Computed values

| formula | symmetry | case | method | remark | result |
|---|---|---|---|---|---|
| RbCdSbBr3Cl3 | P1 | ε_[100] = -1.6%, uniaxial | r2SCAN0+SOC | - | computed energy gap 4.53 eV |
| ordered Mo1.5W0.5N | Pmm2 | ε_[001] = +1%, uniaxial | HSE06 | - | lowest zone-center optical phonon frequency (negative if imaginary) 135.5 cm^-1 |
| In3Al2NAs4 | Imm2 | - | r2SCAN | - | volumetric mass density 5.180 g/cm^3; mean nearest-neighbor separation 2.311 Å; unit-cell parameter a 4.051 Å; lattice parameter b 20.18 Å; lattice constant c 5.586 Å; mean distance between the arsenic site and the 4 closest atoms 2.562 Å |
| Ni3AgN | Pm-3m | (001) in-plane biaxial strain of +1.5% | r2SCAN+rVV10 | - | magnetization M 0.25 Bohr magnetons per atom |
| La2NiZn | Amm2 | - | PBEsol | - | mean atomic volume 24.1 Å³ per atom |
| CaRu2GeAs | I4mm | (100) in-plane biaxial strain of -0.5% | optB88-vdW | - | mean atomic volume 18.4 Å³ per atom |
| AuSeCl | P-1 | - | LDA | without LO-TO splitting | highest optical phonon frequency at Γ 327 cm^-1 |
| Ti2PtS4Se2 | C2/m | lattice fixed to that of Sn2PtS4Se2 | r2SCAN+D3(BJ) | without LO-TO splitting | highest optical phonon frequency at Γ 345 cm^-1 |
| Be2Zn4Se4STe | P1 | - | LDA | - | computed minimum direct band gap 1.496 eV |
| Mg2Al2Se5 | P-3m1 | - | rVV10 | - | lowest zone-center optical phonon frequency (negative if imaginary) 35.60 cm^-1 |
| V4CrFe | P4/mmm | +1% biaxial strain in the (001) plane | HSE06 | - | mean atomic volume 12.2 Å³ per atom |
| Ag2MnSnSe4 | I-42m | on the lattice of Ag2CdSnSe4 | r2SCAN+rVV10 | - | magnetization M 0.62 Bohr magnetons per atom |
| BaPbWO6 | P312 | under 6 GPa | r2SCAN | - | computed energy gap 1.77 eV |
| Mg2In | Immm | - | optPBE-vdW | - | heat of formation -0.07 eV per atom |
| ScSbO4 | Cmmm | +0.8% uniaxial strain along [010] | PET-OMat-S+D3(BJ) (machine-learned potential) | - | strain energy 0.657 meV per atom; uniaxial tensile stress (negative in compression) 2.140 GPa |
| CdYAl | P63/mmc | - | LDA | - | heat of formation -0.46 eV per atom |
| MgZnSn2As4 | I-4 | (100) in-plane biaxial strain of +2% | r2SCAN+D3(BJ)-ATM | - | mean atomic volume 26.6 Å³ per atom |
| Ge | P43212 | +3% biaxial strain in (001), no Poisson relaxation | HSE06 | - | computed energy gap 0.58 eV |
| TaPt8 | I4/mmm | - | SevenNet-0 (machine-learned potential) | - | single-crystal elastic constant C44 52.80 GPa; polycrystalline Poisson's ratio ν (Hill average) 0.420; longitudinal sound velocity v_l (polycrystalline) 3.769 km s⁻¹; polycrystalline transverse sound velocity 1.401 km s⁻¹; elastic Debye temperature θ_D 188.5 K |
| CrB-type ScSi | - | ε_[010] = -1%, uniaxial | HSE06 | - | density of states N(E) averaged over approximately E_F ± 0.2 eV 0.404 states/eV per atom; Fermi velocity averaged over the Fermi surface 5.631 10⁵ m/s; strain energy 1.390 meV per atom; uniaxial tensile stress (negative in compression) -2.482 GPa |
| Rb2Ga2SiGe | P-6m2 | +3% biaxial strain in the (0001) plane | r2SCAN | - | strain energy 19.34 meV per atom; ⟨σ_∥⟩ (tension positive) 3.250 GPa |
| InGa5NPSb4 | Pmm2 | - | PBEsol | - | heat of formation -0.10 eV per atom |
| Tl2Ga2S3Te | P3m1 | under 2 GPa | MACE-MPA-0+D3(BJ) (machine-learned potential) | without LO-TO splitting | highest optical phonon frequency at Γ 284 cm^-1 |
| La3ZnIn2 | P4/mmm | - | r2SCAN | - | mean atomic volume 29.5 Å³ per atom |